Ba$_{4}$Se$_{2}$STe (space group Pmmm) was studied in PBEsol, where its energy of formation equals -2.00 eV per atom. hP12-WB2 (space group P63/mmc) was studied in HISS (remark: without LO-TO splitting), where its top optical phonon equals 947 cm⁻¹. Sc$_{4}$AsSe$_{3}$ (space group Cmmm) (+1% (001) biaxial strain) was studied in r2SCAN+rVV10, where its density of states within about 0.2 eV of the Fermi level equals 0.474 states/eV per atom, its energy relative to the unstrained cell equals 2.038 meV/atom and its mean in-plane stress, positive in tension equals 1.610 GPa. AgH$_{2}$N (space group P$\bar{4}$2$_{1}$m) was studied in HSE06+D3(BJ), where its volume equals 8.9 Å³ per atom. Mg4ZnCdS6 (space group C2/m) (at 5 GPa) was studied in PBEsol, where its lowest optical phonon at the zone centre (negative if imaginary) equals 79.89 cm⁻¹, its mean electronic relative permittivity equals 6.609 and its long-wavelength refractive index (mean over directions) equals 2.571. Within HSE06, Ca2NNiPt (space group P4/mmm, tetragonal) is found to have a bulk modulus of 90 GPa. L12 Pt$_{3}$Ag (space group Pm$\bar{3}$m) was studied in HISS, where its lowest optical phonon at the zone centre (negative if imaginary) equals 128.7 cm⁻¹. Within r2SCAN, intermetallic Ti$_{3}$Cu$_{2}$ (space group I4/mmm) (external pressure of 4 GPa) is found to have a lattice constant a of 3.052 Å, a lattice constant c of 15.38 Å, a density of 6.278 g/cm³, a mean distance to the nearest neighbour of 2.598 Å, a shortest distance from Cu to its first shell of neighbours of 2.507 Å and a longest distance from Cu to its first shell of neighbours of 3.207 Å.